compound; symmetry; theory; result
Ba3Sn4Bi4; Immm; r2SCAN+rVV10; mean interband ε″ (800–2500 nm) 25
Mg14ZnMnO16; Pmmm; r2SCAN+U; "average Bader volume of Mg 4.5 Å³; average Bader volume of Zn 8.4 Å³; average Bader volume of Mn 8.9 Å³; average Bader volume of O 13.9 Å³"
RbTlGeOSeS; #12; r2SCAN+rVV10 shifted to the HSE06 gap; "photon energy at which the direct absorption coefficient reaches 1 μm⁻¹ 2.97 eV; theoretical energy difference ΔE (absorption onset minus band gap) 0.15 eV; photon energy at which the direct absorption coefficient reaches 10 μm⁻¹ 3.63 eV; α_direct at λ = 589 nm 0.00 per μm; ideal solar conversion efficiency of a 0.5 micron thick PV cell without phonon-assisted absorption 5.0 %"
Y3Zr3IrTe2; #189; r2SCAN meta-GGA; cell volume per atom 24.5 Å^3/atom
petedunnite (CaZnSi2O6); -; r2SCAN + spin-orbit coupling; "spin splitting ΔE_VB 0.00 meV; valence-band spin-splitting coefficient α 0.00 eV Å; spin splitting of the conduction band 0.00 meV; SOC-induced spin-splitting parameter α (conduction band) 0.00 eV Å"
Hf4GeC2; #63; r2SCAN meta-GGA; "optical dielectric constant (real part, 633 nm) 5.1; imaginary part of the dielectric constant at a wavelength of 633 nm 12"
Ca4InSn3; Pmm2; r2SCAN meta-GGA; "optical dielectric constant (real part, 633 nm) 9.5; imaginary part of the dielectric constant at a wavelength of 633 nm 14"
Hf6ZnAl; #123; r2SCAN meta-GGA; "CIE 1976 lightness 82; a* coordinate in CIELAB color space -2; CIE b* 3; metric chroma C*_ab 4"